DFT results

When BaSrHf2O6 (space group P4/mmm) (at 4.5 GPa) is calculated with LDA (VWN), the calculated band gap is 3.6 eV.
When Ga5AlSb6 (space group P3m1) is calculated with PBE0@PBE, the calculated band gap is 1.4 eV.
We ran HSE06 on CdZnO2 (space group P3m1) (+2.25% (0001) biaxial strain) and found that its calculated band gap is 1.5 eV.
We ran PBE+D3(BJ) on MoTaSe4 (space group P-6m2) and found that its calculated band gap is 0.0 eV.